Calculated properties

| crystal | space group | method | electronic density of states near the Fermi level (within about 0.2 eV) [states/eV per atom] |
|---|---|---|---|
| tetragonal YZrIr₂Al | I4̄m2, tetragonal | AM05 | 0.733 |
| tetragonal In₅N₄As | I4̄m2, tetragonal | HSE | 0.093 |